crystal & space group & case & experiment & method & remark & orientationally averaged effective hole mass (harmonic average) [m_e] \\
\hline
InAlN2 & No. 160 & +1.6% biaxial strain in the (0001) plane, other dimensions held & - & PBE & - & 0.319 \\
wurtzite cadmium selenide & - & at 1 GPa & CdSe (P63mc) at ambient pressure: hole mass 0.6 m_e & PBE & - & 0.177 \\
cubic potassium antimonide & - & - & - & PBE+SOC & doubtful & 0.376 \\
K4ICl3 & Pm-3m & - & - & PW91 & - & 1.281 \\
CaWO4 & I41/a & - & - & PBEsol & doubtful & 2.080 \\
chalcopyrite silver gallium telluride & - & - & - & PBEsol+D3(BJ) & - & 0.098 \\
zinc-blende indium(III) phosphide & No. 216 & at 6 GPa & InP (F-43m) at ambient pressure: hole mass 0.4 m_e (averaged) & WC & - & 0.157 \\
Sr2MoWO8 & No. 82 & - & - & LDA & doubtful & 2.259 \\